DFT results

r²SCAN+rVV10 run on methylated amorphous SiO2 (a model of SiOCH), with 2.8 Si-CH3 and 1.4 OH per nm², reaction EtOH → OEt* + H* (by O-H scission, opening one of the surface's Si-O bonds; EtOH = ethanol), 1.45 nm² cell (remark: one patch of a glass that a learned potential made; the slab may have a lower form) finished: Bader charge of the reacting Si atom at the transition state = 3.35 e, Bader charge of the reacting H atom at the transition state = 0.64 e
r²SCAN+rVV10 run on a-Si3N4 slab terminated by NH2 (4.3 nm⁻²) and NH (4.3 nm⁻²), reaction [CHO2]* + HfCl4 → Cl* + [CHO2]HfCl3 at a full inhibitor layer of HCOOH (bound by HCOOH + NH2* → CHO2* + NH3; 4.3 per nm²), 1.16 nm² cell (remark: one patch of a glass that a learned potential made; the slab has a lower form) finished: Bader charge of the reacting Si atom at the transition state = 3.13 e, Bader charge of the reacting O atom at the transition state = -1.37 e, Bader charge of the reacting Hf atom at the transition state = 2.49 e, Bader charge of the reacting Cl atom at the transition state = -0.74 e